Computed values

| Formula | Symmetry | Method | Absorption cross section per unit volume of a small sphere in water from 400 to 700 nm [μm²/μm³] | Absorption cross section per unit volume of a small sphere in water from 700 to 1350 nm [μm²/μm³] |
|---|---|---|---|---|
| Ca3Ni | Cmcm | r2SCAN+rVV10 | 38 | 6.8 |
| SrNiSn intermetallic | P4/nmm | r2SCAN | 26 | 8.5 |
| palladium aluminum silicide Pd8AlSi2 | C2/m | r2SCAN | 19 | 6.5 |
| YPd3Ga2 | P63/mmc | r2SCAN | 27 | 5.3 |
| UPTe | I4/mmm | r2SCAN | 13 | 5.1 |
| AlB2-type MgB2 | P6/mmm | r2SCAN | 38 | 3.8 |
| Mg2CrTiN4 | P2/m | r2SCAN | 6.1 | 7.2 |
| hafnium tin boride Hf6Sn2B | P-62m | r2SCAN | 16 | 4.2 |
| NbW5 intermetallic | Cmmm | r2SCAN | 11 | 4.4 |
| La4ZnAl3 intermetallic | P4/mmm | r2SCAN | 13 | 3.5 |
| Ti2Pd4Pt | C2/m | r2SCAN | 7.7 | 3.7 |
| Ti3Ge | Pm-3m | r2SCAN | 16 | 5.5 |